DFT results

- Ir2ZnSi2 (P-3m1): DFT (PBEsol) density of electronic states g(E) within roughly 0.4 eV on either side of the Fermi level 0.307 states/eV per atom